DFT results

| Formula | Space group | System | Method | Remark | Result |
|---|---|---|---|---|---|
| tetragonal K₂TaNbO₆ | P4/mmm | +2% biaxial strain parallel to (001) | PET-OMat-S (machine-learned potential) | - | energy relative to the unstrained cell 13.25 meV/atom; mean in-plane stress, positive in tension 7.681 GPa |
| monoclinic Cs₂AlGaS₄ | C2 | -2.4% biaxial strain parallel to (001) | DFT-r2SCAN | - | energy relative to the unstrained cell 4.211 meV/atom; mean in-plane stress, positive in tension -0.864 GPa |
| MoSSe | - | isolated sheet, uniaxial Δa/a_0 = +3.6%, with a the shortest lattice vector | GFN1-xTB (tight binding) | - | energy relative to the unstrained cell 8.929 meV/atom; uniaxial stress, positive in tension 2.393 N/m |
| anatase TiO2 | I41/amd | +1.5% shear strain between [110] and [001] | GFN1-xTB (tight binding) | - | energy relative to the unstrained cell 0.260 meV/atom; shear stress 0.582 GPa |
| monoclinic ordered Hg₀.₃₇₅Zn₀.₆₂₅Se | Pm | +1% biaxial strain parallel to (001) | DFT-PBE | - | energy relative to the unstrained cell 1.409 meV/atom; mean in-plane stress, positive in tension 0.889 GPa |
| orthorhombic nickel monosilicide | Pmmn | +1.2% biaxial strain parallel to (001) | PET-OMAD-S (machine-learned potential) | - | energy relative to the unstrained cell 3.015 meV/atom; mean in-plane stress, positive in tension 3.510 GPa |
| SiO2 | Ima2 | +2.25% biaxial strain in the (100) plane, other dimensions held | DFT-PBEsol | - | energy relative to the unstrained cell 2.774 meV/atom; mean in-plane stress, positive in tension 1.107 GPa |
| Mg3Cd2O5 | I4/mmm | +1.2% biaxial strain in the (100) plane | vdW-DF-cx | - | energy relative to the unstrained cell 2.868 meV/atom; mean in-plane stress, positive in tension 3.347 GPa |
| tetragonal Ga₄NPAs₂ | I4̄ | +2% biaxial strain parallel to (001) | PET-OMAD-S (machine-learned potential) | - | energy relative to the unstrained cell 5.782 meV/atom; mean in-plane stress, positive in tension 2.413 GPa |
| hexagonal Cs₂YAsSe | P6̄m2 | -1% biaxial strain parallel to (0001) | DFT (LDA) | - | energy relative to the unstrained cell 2.252 meV/atom; mean in-plane stress, positive in tension -0.868 GPa |
| rhombohedral ordered GaP₀.₈₇₅As₀.₁₂₅ | R3 | +2% biaxial strain parallel to (0001) | DFT-PBEsol | - | energy relative to the unstrained cell 7.302 meV/atom; mean in-plane stress, positive in tension 3.201 GPa |
| rhombohedral SbBN₂ | R3m | -2.4% biaxial strain parallel to (0001) | PET-OMAD-S (machine-learned potential) | - | energy relative to the unstrained cell 21.38 meV/atom; mean in-plane stress, positive in tension -14.11 GPa |
| SnGeS3Se | Ima2 | -1.5% biaxial strain in the (001) plane | PET-OMAD-S (machine-learned potential) | - | energy relative to the unstrained cell 2.844 meV/atom; mean in-plane stress, positive in tension -1.426 GPa |
| β-Ge3N4 | P63/m | -0.5% biaxial strain in the (0001) plane | PET-OMAD-S (machine-learned potential) | - | energy relative to the unstrained cell 0.778 meV/atom; mean in-plane stress, positive in tension -2.026 GPa |
| tetragonal potassium niobium oxide | - | -2.4% biaxial strain parallel to (001) | PBE+D3(BJ) | doubtful: it relaxed to a cell whose proportions differ from the given one's by over 8% | energy relative to the unstrained cell 15.40 meV/atom; mean in-plane stress, positive in tension -7.017 GPa |
| orthorhombic ScGe₂NbO₆ | Amm2 | -1% biaxial strain parallel to (001) | PET-MAD-S 1.6 (machine-learned potential) | - | energy relative to the unstrained cell 1.627 meV/atom; mean in-plane stress, positive in tension -1.894 GPa |